Relaxed structures from a DFT study of F at the coincidence interface of Cu(111) with C-terminated 3C-SiC(-1-1-1)

They can include metastable forms and reference structures, such as a clean host or a free molecule. Learned potentials proposed many of the starting structures, and made any amorphous part.

A periodic cell (C36Cu90FSi36), relaxed in r2SCAN with the first 31 atoms held:
163
Lattice="8.8487 2.1895 0 -6.3205 6.5684 0 0 0 24.6943" pbc="T T T"
C 0.001 0.001 20.831
C 5.888 1.471 20.833
C -2.095 2.19 20.832
C 0.859 2.926 20.833
C 3.794 3.65 20.831
C -1.263 5.11 20.837
C 1.683 5.849 20.832
C 4.634 6.554 20.833
C -3.376 7.291 20.832
Si -0.4 1.711 21.481
Si 2.542 2.426 21.503
Si 5.48 3.178 21.503
Si -2.523 3.886 21.495
Si 0.427 4.63 21.495
Si 3.36 5.346 21.503
Si -4.638 6.063 21.481
Si -1.692 6.813 21.495
Si 1.25 7.556 21.481
Cu 0.001 0.001 23.526
Cu -1.202 2.199 23.702
Cu 1.297 2.203 23.661
Cu 3.759 2.185 23.695
Cu 6.296 2.212 23.661
Cu 2.542 4.413 23.695
Cu 5.08 4.353 23.695
Cu -3.814 6.512 23.702
Cu 3.789 6.536 23.661
Cu 1.228 6.618 23.702
Cu -2.509 4.327 23.794
Cu 0.038 4.422 23.794
Cu -1.317 6.581 23.794
Cu 0.024 1.436 1.049
Cu 2.546 1.431 1.092
Cu 5.064 1.466 1.112
Cu -1.244 3.63 1.119
Cu 1.288 3.62 1.11
Cu 3.798 3.633 1.11
Cu 6.332 3.648 1.091
Cu -5.064 5.812 1.052
Cu -2.529 5.813 1.12
Cu 0.003 5.837 1.121
Cu 2.519 5.819 1.09
Cu 5.043 5.814 1.11
Cu 1.268 8.03 1.053
Cu 1.278 0.69 3.134
Cu 7.604 2.89 3.129
Cu 2.534 7.268 3.133
Cu -2.518 2.891 3.162
Cu 0.02 2.873 3.154
Cu 2.549 2.876 3.168
Cu 5.074 2.9 3.165
Cu -3.791 5.073 3.154
Cu -1.252 5.076 3.167
Cu 1.276 5.07 3.164
Cu 3.791 5.074 3.166
Cu -2.509 7.269 3.167
Cu 0.016 7.278 3.156
Cu -1.248 2.137 5.213
Cu 1.287 2.133 5.218
Cu 3.826 2.142 5.23
Cu 6.348 2.148 5.212
Cu -2.515 4.334 5.221
Cu 0.013 4.321 5.213
Cu 2.54 4.323 5.228
Cu 5.073 4.343 5.218
Cu -3.77 6.517 5.204
Cu -1.233 6.517 5.22
Cu 1.285 6.518 5.213
Cu 3.801 6.524 5.215
Cu 2.547 8.709 5.201
Cu 0.022 1.399 7.27
Cu 2.557 1.392 7.258
Cu 5.097 1.393 7.283
Cu -1.254 3.582 7.281
Cu 1.28 3.569 7.283
Cu 3.816 3.594 7.273
Cu 6.329 3.588 7.28
Cu -5.027 5.785 7.265
Cu -2.492 5.785 7.284
Cu 0.041 5.756 7.279
Cu 2.553 5.758 7.286
Cu 5.071 5.786 7.288
Cu 1.298 7.962 7.26
Cu 1.261 0.646 9.324
Cu -0.019 2.824 9.336
Cu 7.599 2.829 9.334
Cu -3.751 5.076 9.345
Cu 0.06 7.196 9.334
Cu 2.564 7.205 9.332
Cu -2.545 2.857 9.358
Cu 5.115 2.855 9.359
Cu -1.218 5.017 9.351
Cu 1.311 4.976 9.35
Cu 3.821 5.055 9.357
Cu -2.449 7.194 9.361
F 2.89 2.576 9.581
Cu 2.552 8.68 11.348
Cu 6.341 1.983 11.382
Cu -1.341 2.076 11.381
Cu 1.189 2.14 11.412
Cu -2.48 4.34 11.435
Cu 0.02 4.25 11.428
Cu -1.173 6.416 11.43
Cu 1.396 6.393 11.369
Cu 3.926 6.524 11.382
Cu -3.746 6.561 11.398
Cu 2.618 4.303 11.504
Cu 5.091 4.263 11.47
Cu 3.852 2.058 11.654
C 3.795 3.667 13.246
C -1.262 5.125 13.23
C 0 0.022 13.329
C 2.96 0.77 13.279
C 5.899 1.468 13.3
C -2.123 2.21 13.276
C 0.831 2.951 13.273
C -4.197 4.412 13.284
C 1.693 5.851 13.301
Si -0.431 1.72 13.877
Si 2.514 2.464 13.886
Si 5.482 3.173 13.885
Si -2.524 3.91 13.894
Si 0.423 4.651 13.891
Si 3.383 5.382 13.875
Si -4.635 6.111 13.878
Si -1.684 6.824 13.894
Si 1.272 7.558 13.881
C -0.424 1.723 15.789
C 2.527 2.453 15.786
C 5.475 3.176 15.788
C -2.523 3.91 15.792
C 0.418 4.637 15.791
C 3.379 5.365 15.783
C -4.626 6.101 15.79
C -1.684 6.82 15.793
C 1.265 7.553 15.795
Si 1.262 1.232 16.41
Si 4.213 1.958 16.412
Si 7.165 2.688 16.41
Si -0.841 3.42 16.421
Si 2.109 4.155 16.412
Si 5.061 4.879 16.414
Si -2.948 5.608 16.421
Si 0.002 6.34 16.42
Si 2.954 7.071 16.408
C 1.265 1.226 18.307
C 4.21 1.953 18.308
C 7.164 2.685 18.308
C -0.837 3.416 18.314
C 2.109 4.149 18.308
C 5.061 4.871 18.31
C -2.949 5.599 18.314
C -0.002 6.336 18.314
C 2.953 7.063 18.306
Si 0.001 0.008 18.928
Si 2.948 0.732 18.937
Si 5.897 1.472 18.936
Si -2.099 2.198 18.937
Si 0.85 2.929 18.937
Si 3.794 3.657 18.936
Si -4.214 4.381 18.937
Si -1.263 5.117 18.945
Si 1.684 5.852 18.936

A periodic cell (C36Cu90FSi36), relaxed in r2SCAN with the first 31 atoms held:
163
Lattice="8.8487 2.1895 0 -6.3205 6.5684 0 0 0 24.6943" pbc="T T T"
C 0.001 0.001 20.831
C 5.888 1.471 20.833
C -2.095 2.19 20.832
C 0.859 2.926 20.833
C 3.794 3.65 20.831
C -1.263 5.11 20.837
C 1.683 5.849 20.832
C 4.634 6.554 20.833
C -3.376 7.291 20.832
Si -0.4 1.711 21.481
Si 2.542 2.426 21.503
Si 5.48 3.178 21.503
Si -2.523 3.886 21.495
Si 0.427 4.63 21.495
Si 3.36 5.346 21.503
Si -4.638 6.063 21.481
Si -1.692 6.813 21.495
Si 1.25 7.556 21.481
Cu 0.001 0.001 23.526
Cu -1.202 2.199 23.702
Cu 1.297 2.203 23.661
Cu 3.759 2.185 23.695
Cu 6.296 2.212 23.661
Cu 2.542 4.413 23.695
Cu 5.08 4.353 23.695
Cu -3.814 6.512 23.702
Cu 3.789 6.536 23.661
Cu 1.228 6.618 23.702
Cu -2.509 4.327 23.794
Cu 0.038 4.422 23.794
Cu -1.317 6.581 23.794
Cu 0.047 1.447 1.048
Cu 2.57 1.441 1.09
Cu 5.089 1.477 1.112
Cu -1.22 3.644 1.119
Cu 1.312 3.632 1.106
Cu 3.824 3.643 1.108
Cu 6.356 3.66 1.09
Cu -5.041 5.822 1.052
Cu -2.505 5.823 1.124
Cu 0.026 5.85 1.119
Cu 2.544 5.83 1.087
Cu 5.068 5.825 1.111
Cu 1.292 8.042 1.052
Cu 1.325 0.709 3.131
Cu 0.065 2.897 3.148
Cu 7.65 2.912 3.13
Cu 2.58 7.289 3.13
Cu -2.472 2.911 3.16
Cu 2.597 2.897 3.159
Cu 5.121 2.92 3.166
Cu -3.744 5.094 3.158
Cu -1.202 5.1 3.174
Cu 1.323 5.093 3.157
Cu 3.84 5.095 3.162
Cu -2.463 7.289 3.169
Cu 0.062 7.301 3.158
Cu -1.179 2.175 5.213
Cu 1.351 2.164 5.198
Cu 3.891 2.175 5.226
Cu 6.417 2.185 5.212
Cu -2.442 4.365 5.213
Cu 0.093 4.354 5.219
Cu 2.613 4.355 5.218
Cu 5.14 4.375 5.221
Cu -6.232 6.549 5.201
Cu -3.7 6.549 5.212
Cu -1.168 6.553 5.227
Cu 1.354 6.55 5.21
Cu 3.87 6.552 5.21
Cu 0.109 1.436 7.262
Cu 2.643 1.429 7.253
Cu 5.192 1.433 7.275
Cu -1.152 3.635 7.283
Cu 1.384 3.606 7.274
Cu 3.912 3.622 7.284
Cu 6.429 3.638 7.281
Cu -4.93 5.824 7.265
Cu -2.398 5.83 7.288
Cu 0.121 5.809 7.287
Cu 2.647 5.81 7.266
Cu 5.17 5.834 7.275
Cu 1.384 8.005 7.268
Cu 1.369 0.694 9.314
Cu 0.122 2.865 9.339
Cu 2.635 2.876 9.34
Cu 7.708 2.883 9.338
Cu 1.428 5.037 9.342
Cu -3.626 5.125 9.324
Cu 3.941 5.073 9.343
Cu 0.222 7.229 9.345
Cu 2.712 7.257 9.328
Cu -2.403 2.929 9.356
Cu 5.251 2.944 9.357
Cu -1.098 5.09 9.353
F 4.074 1.233 9.712
Cu -6.175 6.524 11.347
Cu -1.198 2.132 11.396
Cu 6.5 2.059 11.412
Cu 1.334 2.183 11.402
Cu 0.169 4.282 11.426
Cu 2.768 4.322 11.425
Cu -2.317 4.439 11.415
Cu 1.54 6.424 11.371
Cu -3.635 6.632 11.368
Cu 4.078 6.578 11.361
Cu 5.254 4.344 11.474
Cu -0.951 6.462 11.519
Cu 3.945 2.183 11.686
C 2.929 0.759 13.282
C 5.868 1.451 13.275
C 8.818 2.199 13.323
C 0.8 2.936 13.27
C 3.768 3.65 13.268
C -4.227 4.394 13.3
C 6.701 4.388 13.262
C -1.287 5.12 13.252
C 1.669 5.834 13.299
Si -0.455 1.709 13.88
Si 2.483 2.45 13.893
Si 5.459 3.162 13.886
Si -2.552 3.899 13.89
Si 0.399 4.634 13.899
Si 3.357 5.367 13.876
Si -4.66 6.098 13.87
Si -1.722 6.817 13.899
Si 1.248 7.542 13.88
C -0.445 1.714 15.79
C 2.506 2.443 15.792
C 5.46 3.165 15.786
C -2.539 3.9 15.792
C 0.401 4.628 15.797
C 3.359 5.353 15.786
C -4.647 6.092 15.787
C -1.702 6.814 15.795
C 1.244 7.543 15.791
Si 1.243 1.221 16.411
Si 4.194 1.951 16.414
Si 7.149 2.679 16.412
Si -0.858 3.411 16.423
Si 2.091 4.145 16.417
Si 5.044 4.87 16.412
Si -2.968 5.599 16.418
Si -0.015 6.331 16.421
Si 2.937 7.061 16.406
C 1.254 1.22 18.308
C 4.2 1.949 18.309
C 7.154 2.679 18.308
C -0.847 3.411 18.316
C 2.099 4.144 18.312
C 5.052 4.866 18.309
C -2.959 5.594 18.313
C -0.012 6.331 18.315
C 2.941 7.058 18.306
Si 2.938 0.728 18.937
Si 5.888 1.467 18.937
Si -2.108 2.193 18.938
Si 8.841 2.192 18.928
Si 0.841 2.924 18.938
Si 3.785 3.653 18.937
Si -1.272 5.112 18.945
Si 1.675 5.847 18.937
Si 4.625 6.566 18.936

A periodic cell (C36Cu91FSi36), relaxed in r2SCAN with the first 31 atoms held:
164
Lattice="8.8487 2.1895 0 -6.3205 6.5684 0 0 0 24.6943" pbc="T T T"
C 0.001 0.001 20.831
C 5.888 1.471 20.833
C -2.095 2.19 20.832
C 0.859 2.926 20.833
C 3.794 3.65 20.831
C -1.263 5.11 20.837
C 1.683 5.849 20.832
C 4.634 6.554 20.833
C -3.376 7.291 20.832
Si -0.4 1.711 21.481
Si 2.542 2.426 21.503
Si 5.48 3.178 21.503
Si -2.523 3.886 21.495
Si 0.427 4.63 21.495
Si 3.36 5.346 21.503
Si -4.638 6.063 21.481
Si -1.692 6.813 21.495
Si 1.25 7.556 21.481
Cu 0.001 0.001 23.526
Cu -1.202 2.199 23.702
Cu 1.297 2.203 23.661
Cu 3.759 2.185 23.695
Cu 6.296 2.212 23.661
Cu 2.542 4.413 23.695
Cu 5.08 4.353 23.695
Cu -3.814 6.512 23.702
Cu 3.789 6.536 23.661
Cu 1.228 6.618 23.702
Cu -2.509 4.327 23.794
Cu 0.038 4.422 23.794
Cu -1.317 6.581 23.794
Cu 0.026 1.477 1.043
Cu -5.064 5.855 1.041
Cu 1.27 8.075 1.035
Cu 2.543 1.475 1.08
Cu 5.063 1.509 1.094
Cu -1.243 3.672 1.109
Cu 1.29 3.664 1.097
Cu 3.798 3.678 1.095
Cu 6.333 3.692 1.078
Cu -2.531 5.855 1.107
Cu 0.005 5.879 1.102
Cu 2.521 5.864 1.077
Cu 5.044 5.858 1.101
Cu 1.281 0.772 3.121
Cu -2.516 2.969 3.14
Cu 0.028 2.955 3.131
Cu 2.548 2.961 3.144
Cu 5.072 2.982 3.136
Cu 7.606 2.971 3.111
Cu -3.787 5.158 3.137
Cu -1.245 5.155 3.139
Cu 1.279 5.158 3.134
Cu 3.794 5.16 3.141
Cu -2.512 7.349 3.138
Cu 0.017 7.359 3.12
Cu 2.537 7.356 3.108
Cu 0.022 0.076 5.187
Cu -1.236 2.257 5.175
Cu 1.295 2.254 5.199
Cu 3.817 2.26 5.186
Cu 6.343 2.267 5.166
Cu -2.506 4.449 5.176
Cu 0.037 4.443 5.176
Cu 2.547 4.451 5.19
Cu 5.071 4.458 5.185
Cu -3.769 6.641 5.195
Cu -1.241 6.626 5.168
Cu 1.281 6.654 5.17
Cu 3.805 6.652 5.179
Cu 5.091 1.494 7.186
Cu 3.819 3.744 7.239
Cu -1.201 3.756 7.204
Cu 6.351 3.756 7.221
Cu -5.034 5.947 7.249
Cu -2.503 5.913 7.244
Cu 0.039 5.921 7.229
Cu 5.074 5.946 7.228
Cu 2.521 5.962 7.206
Cu 1.281 8.146 7.239
Cu 0.032 1.562 7.251
Cu 2.57 1.554 7.261
Cu 1.313 3.738 7.259
Cu 5.121 2.764 9.162
Cu -2.343 3.184 9.206
Cu 3.632 5.37 9.211
Cu 1.297 0.877 9.326
Cu 0.045 3.04 9.331
Cu 2.564 3.026 9.342
Cu 7.626 3.06 9.313
Cu 1.269 5.19 9.336
Cu -3.765 5.274 9.316
Cu -1.206 5.281 9.315
Cu -2.505 7.385 9.328
Cu 0.103 7.362 9.316
Cu 2.553 7.483 9.323
F 5.051 4.41 10.177
Cu 0.033 0.166 11.354
Cu 6.41 2.237 11.408
Cu -1.303 2.33 11.407
Cu 1.217 2.42 11.383
Cu -0.034 4.541 11.42
Cu -2.437 4.698 11.409
Cu 1.39 6.63 11.378
Cu -1.169 6.787 11.417
Cu -3.724 6.869 11.374
Cu 3.902 6.856 11.397
Cu 3.81 2.406 11.478
Cu 2.538 4.543 11.508
Cu 5.12 4.86 12.09
C -1.26 5.094 13.249
C 0.831 2.903 13.309
C 3.784 3.624 13.283
C 6.741 4.355 13.334
C 1.688 5.806 13.276
C 4.641 6.532 13.337
C -3.368 7.282 13.315
C -0.422 7.994 13.263
C 2.53 8.732 13.333
Si -0.417 1.676 13.894
Si 2.515 2.41 13.893
Si 5.481 3.109 13.911
Si -2.497 3.888 13.938
Si 0.42 4.603 13.901
Si 3.348 5.333 13.932
Si -4.634 6.065 13.885
Si -1.689 6.791 13.897
Si 1.268 7.516 13.883
C -0.424 1.689 15.803
C 2.527 2.42 15.799
C 5.474 3.141 15.804
C -2.52 3.883 15.821
C 0.418 4.61 15.802
C 3.368 5.332 15.816
C -4.631 6.062 15.799
C -1.682 6.795 15.799
C 1.261 7.52 15.794
Si 1.263 1.199 16.418
Si 4.208 1.928 16.425
Si 7.166 2.658 16.419
Si -0.836 3.39 16.434
Si 2.101 4.118 16.43
Si 5.059 4.849 16.426
Si -2.949 5.586 16.431
Si 0 6.312 16.427
Si 2.948 7.043 16.422
C 1.265 1.207 18.314
C 4.21 1.936 18.317
C 7.164 2.666 18.314
C -0.836 3.398 18.323
C 2.107 4.13 18.32
C 5.06 4.854 18.317
C -2.949 5.585 18.321
C -0.003 6.32 18.319
C 2.949 7.047 18.315
Si -2.099 2.182 18.941
Si 0.849 2.911 18.943
Si 3.792 3.641 18.942
Si -1.263 5.102 18.949
Si 1.682 5.836 18.942
Si 4.633 6.557 18.941
Si -3.374 7.286 18.942
Si -0.424 8.025 18.941
Si 2.529 8.75 18.933

A slab (C36Cu91FSi36, net moment 7.9 μB), relaxed in r2SCAN with the first 31 atoms held:
164
Lattice="8.8487 2.1895 0 -6.3205 6.5684 0 0 0 35.66" pbc="T T F"
C 0.001 0 13.914
C 5.888 1.47 13.917
C -2.095 2.189 13.915
C 0.859 2.925 13.917
C 3.794 3.649 13.915
C -1.263 5.109 13.92
C 1.683 5.848 13.915
C 4.634 6.553 13.917
C -3.376 7.29 13.915
Si -0.4 1.71 14.564
Si 2.542 2.425 14.586
Si 5.479 3.177 14.586
Si -2.523 3.885 14.578
Si 0.427 4.629 14.578
Si 3.36 5.345 14.586
Si -4.638 6.062 14.564
Si -1.692 6.812 14.578
Si 1.25 7.555 14.564
Cu 0.001 0 16.609
Cu 1.297 2.202 16.744
Cu 6.296 2.211 16.744
Cu 3.789 6.535 16.744
Cu -1.202 2.198 16.786
Cu 3.759 2.184 16.779
Cu 2.542 4.412 16.779
Cu 5.08 4.352 16.779
Cu -3.814 6.511 16.786
Cu 1.227 6.617 16.786
Cu -2.509 4.326 16.877
Cu 0.038 4.421 16.877
Cu -1.317 6.58 16.877
F -2.106 2.189 4.93
C -2.106 2.189 6.369
C 0.001 0.002 6.502
C 2.951 0.73 6.498
C 5.9 1.461 6.502
C 0.842 2.919 6.502
C 3.796 3.649 6.502
C -4.21 4.378 6.502
C -1.264 5.107 6.503
C 1.687 5.839 6.499
Si 2.53 2.433 6.933
Si 0.423 4.623 6.934
Si 3.373 5.352 6.933
Si -4.633 6.082 6.933
Si -1.684 6.812 6.934
Si 1.266 7.541 6.933
Si -0.414 1.702 6.961
Si 5.475 3.158 6.961
Si -2.528 3.898 6.962
C -0.427 1.706 8.876
C 2.529 2.434 8.879
C 5.484 3.167 8.877
C -2.524 3.884 8.877
C 0.423 4.624 8.88
C 3.374 5.352 8.88
C -4.633 6.082 8.879
C -1.685 6.811 8.88
C 1.265 7.542 8.879
Si 1.264 1.217 9.494
Si 4.215 1.947 9.496
Si 7.165 2.674 9.5
Si -0.838 3.408 9.502
Si 2.109 4.138 9.497
Si 5.057 4.865 9.502
Si -2.948 5.592 9.497
Si 0 6.326 9.497
Si 2.951 7.055 9.495
C 1.265 1.216 11.389
C 4.212 1.946 11.39
C 7.165 2.676 11.392
C -0.837 3.407 11.394
C 2.11 4.139 11.392
C 5.06 4.863 11.393
C -2.949 5.59 11.391
C -0.001 6.329 11.393
C 2.951 7.055 11.39
Si 0.002 0 12.017
Si 5.897 1.464 12.024
Si -2.1 2.19 12.024
Si 0.85 2.92 12.024
Si 3.794 3.649 12.024
Si -1.262 5.109 12.029
Si 1.684 5.843 12.023
Si 4.634 6.564 12.024
Si -3.372 7.293 12.022
Cu 0.016 1.447 18.833
Cu -5.072 5.822 18.833
Cu 1.261 8.041 18.833
Cu 2.537 1.441 18.871
Cu 5.058 1.475 18.89
Cu -1.252 3.641 18.9
Cu 1.281 3.631 18.89
Cu 3.791 3.643 18.888
Cu 6.325 3.658 18.871
Cu -2.538 5.822 18.9
Cu -0.005 5.846 18.901
Cu 2.512 5.831 18.871
Cu 5.036 5.824 18.889
Cu 1.258 0.713 20.917
Cu -2.536 2.911 20.945
Cu 0.004 2.899 20.938
Cu 2.531 2.899 20.945
Cu 5.056 2.918 20.946
Cu 7.585 2.912 20.918
Cu -3.81 5.095 20.937
Cu 1.259 5.094 20.946
Cu 3.777 5.095 20.945
Cu -2.53 7.287 20.945
Cu -0.001 7.298 20.941
Cu 2.517 7.291 20.918
Cu -1.269 5.097 20.953
Cu -1.273 2.171 22.997
Cu 1.256 2.165 22.998
Cu 3.788 2.17 23.006
Cu 6.315 2.176 22.999
Cu -2.543 4.363 23.002
Cu -0.01 4.357 23.002
Cu 2.515 4.356 23.006
Cu 5.044 4.365 23.006
Cu -3.805 6.55 22.997
Cu -1.271 6.553 23.003
Cu 1.255 6.552 22.997
Cu 3.775 6.55 22.998
Cu 2.518 8.739 22.993
Cu -0.014 1.438 25.064
Cu 2.515 1.438 25.066
Cu 5.046 1.44 25.067
Cu -1.28 3.628 25.065
Cu 1.248 3.625 25.066
Cu 3.778 3.629 25.067
Cu 6.306 3.63 25.065
Cu -5.071 5.818 25.064
Cu -2.542 5.82 25.066
Cu -0.013 5.817 25.066
Cu 2.512 5.817 25.065
Cu 5.04 5.821 25.065
Cu 1.251 8.008 25.064
Cu 1.247 0.701 27.121
Cu -2.549 2.891 27.122
Cu -0.021 2.889 27.123
Cu 2.509 2.891 27.123
Cu 5.038 2.891 27.122
Cu 7.566 2.891 27.121
Cu -3.809 5.082 27.123
Cu -1.282 5.079 27.124
Cu 1.246 5.078 27.123
Cu 3.774 5.082 27.122
Cu -2.544 7.271 27.124
Cu -0.016 7.269 27.124
Cu 2.51 7.27 27.122
Cu -1.285 2.158 29.164
Cu 1.244 2.159 29.164
Cu 3.773 2.159 29.165
Cu 6.301 2.157 29.164
Cu -2.547 4.348 29.166
Cu -0.019 4.347 29.166
Cu 2.51 4.348 29.165
Cu 5.037 4.348 29.164
Cu -3.81 6.539 29.165
Cu -1.282 6.537 29.166
Cu 1.246 6.536 29.165
Cu 3.774 6.539 29.164
Cu 2.509 8.727 29.163

A slab (C36Cu91FSi36, net moment 8.8 μB), relaxed in r2SCAN with the first 31 atoms held:
164
Lattice="8.8487 2.1895 0 -6.3205 6.5684 0 0 0 35.66" pbc="T T F"
C 0.001 0 13.914
C 5.888 1.47 13.917
C -2.095 2.189 13.915
C 0.859 2.925 13.917
C 3.794 3.649 13.915
C -1.263 5.109 13.92
C 1.683 5.848 13.915
C 4.634 6.553 13.917
C -3.376 7.29 13.915
Si -0.4 1.71 14.564
Si 2.542 2.425 14.586
Si 5.479 3.177 14.586
Si -2.523 3.885 14.578
Si 0.427 4.629 14.578
Si 3.36 5.345 14.586
Si -4.638 6.062 14.564
Si -1.692 6.812 14.578
Si 1.25 7.555 14.564
Cu 0.001 0 16.609
Cu 1.297 2.202 16.744
Cu 6.296 2.211 16.744
Cu 3.789 6.535 16.744
Cu -1.202 2.198 16.786
Cu 3.759 2.184 16.779
Cu 2.542 4.412 16.779
Cu 5.08 4.352 16.779
Cu -3.814 6.511 16.786
Cu 1.227 6.617 16.786
Cu -2.509 4.326 16.877
Cu 0.038 4.421 16.877
Cu -1.317 6.58 16.877
C 0.002 0 6.499
C 2.951 0.73 6.5
C 5.9 1.459 6.5
C -2.105 2.189 6.5
C 0.844 2.92 6.5
C 3.794 3.649 6.499
C -4.211 4.379 6.5
C -1.262 5.109 6.501
C 1.688 5.839 6.5
Si -0.42 1.703 6.935
Si 2.53 2.433 6.936
Si 5.479 3.162 6.936
Si -2.526 3.892 6.936
Si 0.423 4.623 6.937
Si 3.373 5.352 6.936
Si -4.633 6.082 6.935
Si -1.684 6.812 6.937
Si 1.266 7.542 6.936
C -0.42 1.703 8.88
C 2.529 2.434 8.88
C 5.479 3.162 8.88
C -2.526 3.892 8.881
C 0.423 4.624 8.881
C 3.374 5.352 8.88
C -4.633 6.082 8.879
C -1.685 6.811 8.881
C 1.266 7.542 8.88
Si 1.266 1.217 9.495
Si 4.214 1.946 9.496
Si 7.165 2.676 9.495
Si -0.839 3.407 9.497
Si 2.109 4.137 9.496
Si 5.059 4.865 9.496
Si -2.948 5.594 9.497
Si 0 6.326 9.497
Si 2.951 7.055 9.495
C 1.266 1.216 11.39
C 4.212 1.946 11.392
C 7.165 2.676 11.391
C -0.837 3.407 11.393
C 2.11 4.139 11.392
C 5.061 4.863 11.392
C -2.949 5.591 11.393
C -0.001 6.329 11.393
C 2.951 7.055 11.39
Si 0.002 0 12.015
Si 5.897 1.464 12.023
Si -2.099 2.19 12.022
Si 0.85 2.92 12.023
Si 3.794 3.649 12.023
Si -1.262 5.109 12.028
Si 1.684 5.843 12.022
Si 4.634 6.563 12.023
Si -3.372 7.293 12.022
Cu 0.017 1.45 18.833
Cu -5.071 5.825 18.831
Cu 1.262 8.044 18.833
Cu 2.538 1.444 18.872
Cu 5.059 1.478 18.888
Cu -1.249 3.643 18.899
Cu 1.282 3.633 18.89
Cu 3.793 3.646 18.887
Cu 6.326 3.661 18.87
Cu -2.536 5.825 18.9
Cu 2.513 5.834 18.87
Cu 5.038 5.827 18.89
Cu -0.003 5.85 18.901
Cu 1.259 0.715 20.919
Cu -2.531 2.915 20.946
Cu 0.007 2.903 20.938
Cu 2.535 2.903 20.944
Cu 5.059 2.922 20.946
Cu 7.587 2.916 20.918
Cu -3.808 5.099 20.936
Cu 1.261 5.098 20.945
Cu 3.778 5.1 20.944
Cu -2.528 7.291 20.944
Cu 0 7.304 20.941
Cu 2.518 7.295 20.917
Cu -1.266 5.102 20.952
Cu -1.266 2.175 23.002
Cu 1.26 2.17 22.996
Cu 3.792 2.176 23.004
Cu 6.319 2.187 23.004
Cu -2.54 4.371 23.002
Cu -0.008 4.363 23.001
Cu 2.518 4.362 23.002
Cu 5.048 4.373 23.002
Cu -3.801 6.555 22.996
Cu -1.269 6.559 23.002
Cu 1.256 6.558 22.994
Cu 3.777 6.558 22.997
Cu 2.518 8.744 22.998
Cu -0.001 1.439 25.069
Cu 2.523 1.442 25.066
Cu 5.047 1.443 25.066
Cu -1.278 3.638 25.064
Cu 1.25 3.631 25.058
Cu 3.783 3.634 25.059
Cu 6.31 3.648 25.07
Cu -5.064 5.825 25.063
Cu -2.538 5.826 25.072
Cu -0.014 5.822 25.065
Cu 2.515 5.825 25.057
Cu 5.045 5.832 25.065
Cu 1.245 8.009 25.069
Cu 1.267 0.699 27.143
Cu -2.544 2.918 27.143
Cu -0.019 2.896 27.106
Cu 2.51 2.899 27.108
Cu 5.045 2.897 27.105
Cu 7.57 2.899 27.102
Cu -3.799 5.093 27.144
Cu -1.283 5.092 27.145
Cu 1.252 5.089 27.108
Cu 3.779 5.087 27.107
Cu -2.541 7.271 27.145
Cu -0.028 7.268 27.145
Cu 2.514 7.28 27.105
Cu 3.776 2.206 29.134
Cu 0.019 4.337 29.135
Cu 3.744 6.526 29.132
Cu -1.27 2.151 29.152
Cu 1.242 2.178 29.155
Cu 6.313 2.183 29.152
Cu -2.541 4.284 29.211
Cu 5.034 4.346 29.154
Cu 2.513 4.356 29.156
Cu 1.262 6.545 29.155
Cu -3.871 6.582 29.211
Cu -1.216 6.583 29.211
Cu 2.495 8.734 29.151
F -2.547 5.814 30.58
